decomposition of adsorbed RuCl(CO)₂ to adsorbed RuCl(CO) and adsorbed CO on the Ru(0001) surface | harmonic transition-state theory on rev-vdW-DF2 (remark: this method missed its lab check on barriers) | log10 k_fwd (s⁻¹) at 200 °C 11.7 | log10 k_fwd (s⁻¹) at 300 °C 11.9 | log10 k_fwd (s⁻¹) at 400 °C 12.0 | base-10 logarithm of the per-site reverse rate constant in s⁻¹ at 300 °C and unit coverages 7.5
reaction MoF* → Mo* + F* on Mo(321) precovered with 5.4 F per nm², slab cell with a surface area of 1.11 nm² | harmonic transition-state theory on r²SCAN+rVV10//rev-vdW-DF2 (remark: the same calculation in rev-vdW-DF2 missed its lab check on clean surfaces' barriers; the layer rearranges into a higher form than its reference, and a lower one may exist; may be too fast, as any rise to the separated fragments isn't counted) | log10 k_fwd (s⁻¹) at 200 °C 5.9 | log10 k_fwd (s⁻¹) at 300 °C 7.0 | log10 k_fwd (s⁻¹) at 400 °C 7.8